Simulation summary

Task: estimate the DFT-r2SCAN result for O at an interstitial site in a-InGaZnO4 (charge 0, as a peroxide ion, with O bonded to Ga at 1.91 Å, In at 2.13 Å, and O bonded to In at 2.19 Å, In at 2.33 Å) (remark: a learned potential made the glass).
Answer: interatomic distance in the O–O bond 1.475 Å, harmonic frequency of the defect's highest localized mode with the host clamped 898 cm-1 and Bader charge averaged over those O atoms -0.71 e